Calculated properties

r2SCAN+rVV10 predicts that the (40-3) facet of Ca$_{4}$In$_{3}$Ge$_{4}$ (C2/m) has an E$_{surf}$ of 0.9 J/m^2.
r²SCAN predicts that the (21-30) facet of Nb$_{2}$RuAl$_{3}$ (P6$_{3}$/mmc) has an E$_{surf}$ of 2.1 J/m^2.
r²SCAN gives the (11-21) facet of Y$_{3}$RuAl$_{3}$Si$_{2}$ (P-62m) an E$_{surf}$ of 1.5 J/m^2.
r²SCAN predicts that the (10-11) facet of CrN$_{2}$ (P6$_{3}$/mmc) (non-spin-polarized) (remark: may be polar) has an E$_{surf}$ of 2.8 J/m^2.
r²SCAN predicts that the (103) facet of NaHg$_{2}$In$_{2}$ (I4/mmm) has an E$_{surf}$ of 0.3 J/m^2.
r2SCAN+rVV10 gives the (20-1) facet of RbIn$_{2}$As$_{2}$ (C2/m) an E$_{surf}$ of 0.4 J/m^2.
r2SCAN+rVV10 gives the (10-11) facet of Ni2In-type CaF$_{2}$ (remark: perhaps lowered by a distortion) an E$_{surf}$ of 0.5 J/m^2. Experiment gives CaF2 (Fm-3m) a surface energy of 0.45 J/m² (experimental).
r2SCAN+rVV10 gives the (0001) facet of Bi$_{2}$SbTe$_{3}$ (P-3m1) an E$_{surf}$ of 0.2 J/m^2.
r²SCAN predicts that the (520) surface of SrRhP (P213) has an E$_{surf}$ of 1.1 J/m^2.
r²SCAN gives the (103) surface of UIr2Ge2 (P4/nmm) an E$_{surf}$ of 1.4 J/m^2.
r²SCAN predicts that the (100) facet of La$_{4}$MgTi$_{3}$O$_{12}$ (P-1) has an E$_{surf}$ of 1.3 J/m^2.
r²SCAN predicts that the (310) facet of CsPd$_{4}$Sb$_{12}$ (Im-3) has an E$_{surf}$ of 0.5 J/m^2.
r2SCAN+rVV10 predicts that the (100) facet of Sr$_{3}$CaN$_{2}$Cl$_{2}$ (Cm) has an E$_{surf}$ of 0.7 J/m^2.
r²SCAN gives the (100) facet of Cu$_{7}$Ge$_{3}$ (C2/m) an E$_{surf}$ of 0.9 J/m^2.
r²SCAN predicts that the (011) facet of Ti$_{4}$AlC$_{2}$ (Cmcm) has an E$_{surf}$ of 2.3 J/m^2.
r2SCAN+U+rVV10 gives the (110) facet of Cu$_{2}$CdO$_{4}$ (I4$_{1}$/a) an E$_{surf}$ of 1.6 J/m^2.
r2SCAN+rVV10 predicts that the (001) surface of CrSF (Pmmn) has an E$_{surf}$ of 0.2 J/m^2.
PBEsol predicts that the (310) surface of A15 V3Si (Pm-3n) has an E$_{surf}$ of 2.8 J/m^2.
r2SCAN+rVV10 predicts that the (010) facet of RhSbAs (P2$_{1}$/c) has an E$_{surf}$ of 1.4 J/m^2.
r2SCAN+rVV10 predicts that the (20-21) facet of HfSe (P-6m2) has an E$_{surf}$ of 1.9 J/m^2.
r2SCAN+rVV10 predicts that the (001) facet of Cu$_{2}$MgSnS$_{4}$ (I-42m) (remark: may be polar) has an E$_{surf}$ of 1.2 J/m^2.
r²SCAN predicts that the (01-15) facet of Nb$_{3}$Mo$_{13}$ (R-3m) has an E$_{surf}$ of 3.2 J/m^2.
r²SCAN gives the (111) facet of In$_{4}$GeSe$_{4}$ (Pa-3) (remark: may be polar) an E$_{surf}$ of 0.6 J/m^2.
r²SCAN gives the (10-14) facet of Fe$_{7}$Pt$_{6}$ (R-3m) an E$_{surf}$ of 2.0 J/m^2.
r2SCAN+rVV10 predicts that the (10-1) facet of In$_{2}$HfS$_{3}$ (P2$_{1}$/m) has an E$_{surf}$ of 0.2 J/m^2.
r²SCAN predicts that the (010) facet of Ca$_{2}$HfO$_{4}$ (Pbam) has an E$_{surf}$ of 1.3 J/m^2.
r²SCAN predicts that the (011) surface of Fe5Ir (Cmmm) has an E$_{surf}$ of 2.7 J/m^2.
r2SCAN+rVV10 gives the (001) facet of HfSnS$_{3}$ (Pnma) an E$_{surf}$ of 0.2 J/m^2.
r2SCAN+rVV10 predicts that the (11-20) facet of Zr$_{3}$N$_{2}$ (R-3c) has an E$_{surf}$ of 2.6 J/m^2.
PBEsol gives the (001) facet of CaNi$_{2}$Ge$_{2}$ (I4/mmm) (non-spin-polarized) an E$_{surf}$ of 1.2 J/m^2.
r²SCAN predicts that the (114) surface of Sr3Ag4Ga4 (Immm) has an E$_{surf}$ of 0.7 J/m^2.
r²SCAN predicts that the (130) facet of Nb$_{4}$V$_{2}$Si$_{5}$ (Ibam) has an E$_{surf}$ of 2.4 J/m^2.